DFT results

Compound & Space group & System & Functional & Remark & Result \\
\hline
Sc4Au3Al & R-3m & - & r2SCAN+rVV10 & - & formation energy from the elements -0.76 eV per atom \\
CF-type Al₂CaO₄ & - & - & r2SCAN (on a learned potential's structures, which DFT didn't relax again where its forces were small, with any size correction from that potential's own relaxations) & - & copper interstitial migration energy along the most favorable pathway 0.265 eV \\
monoclinic Ag₂S₃SiTeZn & No. 8 & - & G0W0 with spin-orbit coupling & - & calculated band gap 1.81 eV \\
monoclinic Cu₇Ga₈KO₁₆ & No. 12 & - & r2SCAN meta-GGA & - & density 5.99 g/cm³; decomposition energy ΔE_d (compound minus competing phases) 60 meV atom⁻¹; E_coh per atom 4.52 eV per atom \\
RbLaO2 & R-3m & - & HSE06 hybrid DFT & - & calculated minimum direct energy gap 4.86 eV; calculated band-gap energy (incl. SOC) 4.76 eV \\
bixbyite In₂O₃ & No. 206 & Cl in an interstitial position (Clᵢ) & the study of a defect (r2SCAN, against HSE06's band edges) & - & mid-gap defect formation energy in the most favourable chemical-potential limit 4.62 eV; midgap interstitial formation energy E_form relative to the elemental phase 3.42 eV \\
Hf2IrAl8 & P4/mmm & - & r2SCAN meta-GGA & - & formation energy from the elements -0.55 eV per atom \\
orthorhombic Cs₃O₄ & No. 43 & - & r2SCAN meta-GGA & the magnetic order is undecided & magnetic moment 0.14 Bohr magnetons per atom \\
orthorhombic Cu₃La & No. 63 & - & r2SCAN meta-GGA & - & mean atomic volume 17.7 Å^3/atom \\
Ti5Bi & P21/m & (001) surface & r2SCAN+rVV10 & - & work function 3.99 eV \\
monoclinic In₇N₈Y & No. 8 & start: HSE06 & G0W0 from HSE06 with spin-orbit coupling & - & calculated band gap 1.36 eV \\
monoclinic Ag₂F₅Hg & No. 15 & - & r2SCAN meta-GGA & - & shear modulus 12 GPa; tensile modulus 33 GPa \\